Within r2SCAN+U, tetragonal GaCrRuO$_6$ (P4$_2$nm) is found to have a mean Bader charge (Ga) of 2.05 e, a mean Bader charge (Cr) of 2.09 e, a mean Bader charge (Ru) of 2.21 e and a mean Bader charge (O) of -1.06 e. Within r2SCAN+rVV10, rhombohedral Sn$_4$Bi$_2$P (R-3m) is found to have a mean Bader charge (Sn) of 0.36 e, a mean Bader charge (Bi) of -0.26 e and a mean Bader charge (P) of -0.93 e. Within DFT-r2SCAN, orthorhombic Ca$_3$Ga$_2$As$_4$ (Pnnm) is found to have a mean Bader charge (Ca) of 1.43 e, a mean Bader charge (Ga) of 0.65 e and a mean Bader charge (As) of -1.40 e. Within DFT-r2SCAN, orthorhombic ScPdAg$_2$ (Pmmn) is found to have a mean Bader charge (Sc) of 1.62 e, a mean Bader charge (Pd) of -0.86 e and a mean Bader charge (Ag) of -0.38 e. Within DFT-r2SCAN, tetragonal Fe$_3$Pt$_2$ (P4/mmm) is found to have a mean Bader charge (Fe) of 0.53 e and a mean Bader charge (Pt) of -0.79 e. Ca3Sc2HfAs6 (C2/m) was studied in DFT-r2SCAN, where its mean Bader charge (Ca) equals 1.42 e, its mean Bader charge (Sc) equals 1.68 e, its mean Bader charge (Hf) equals 1.87 e and its mean Bader charge (As) equals -1.58 e. Cl6 Hg2 Rb1 U1 (P-3m1) was studied in r2SCAN+rVV10, where its mean Bader charge (Rb) equals 0.86 e, its mean Bader charge (Hg) equals 0.03 e, its mean Bader charge (U) equals 2.49 e and its mean Bader charge (Cl) equals -0.57 e. orthorhombic Ca$_6$Ag$_5$Sb (Immm) was studied in DFT-r2SCAN, where its mean Bader charge (Ca) equals 1.35 e, its mean Bader charge (Ag) equals -1.26 e and its mean Bader charge (Sb) equals -1.81 e. Within DFT-r2SCAN, SrNiRuB2 (I-4m2) is found to have a mean Bader charge (Sr) of 1.41 e, a mean Bader charge (Ni) of -0.07 e, a mean Bader charge (Ru) of -0.43 e and a mean Bader charge (B) of -0.45 e. Within DFT-r2SCAN, NaInCl2F2 (P2/c) is found to have a mean Bader charge (Na) of 0.91 e, a mean Bader charge (In) of 1.94 e, a mean Bader charge (Cl) of -0.63 e and a mean Bader charge (F) of -0.80 e. monoclinic Ta$_2$W$_2$O$_{11}$ (C2) was studied in DFT-r2SCAN, where its mean Bader charge (Ta) equals 2.98 e, its mean Bader charge (W) equals 3.18 e and its mean Bader charge (O) equals -1.12 e. tetragonal Ba$_2$PdPt$_3$Sb$_4$ (P-4m2) was studied in DFT-r2SCAN, where its mean Bader charge (Ba) equals 1.31 e, its mean Bader charge (Pd) equals -0.48 e, its mean Bader charge (Pt) equals -1.03 e and its mean Bader charge (Sb) equals 0.24 e. Within DFT-r2SCAN, triclinic Rb$_4$SnO$_4$ (P-1) is found to have a mean Bader charge (Rb) of 0.83 e, a mean Bader charge (Sn) of 2.23 e and a mean Bader charge (O) of -1.38 e. tetragonal GdMo$_4$C$_4$ (I4/m) was studied in DFT-r2SCAN, where its mean Bader charge (Gd) equals 1.70 e, its mean Bader charge (Mo) equals 1.13 e and its mean Bader charge (C) equals -1.56 e. orthorhombic Sc$_3$MoC$_4$ (Immm) was studied in DFT-r2SCAN, where its mean Bader charge (Sc) equals 1.63 e, its mean Bader charge (Mo) equals 0.43 e and its mean Bader charge (C) equals -1.33 e. monoclinic C$_{13}$H$_{12}$O$_5$ (P2$_1$) was studied in r2SCAN+rVV10, where its mean Bader charge (C) equals 0.34 e, its mean Bader charge (H) equals 0.13 e and its mean Bader charge (O) equals -1.19 e.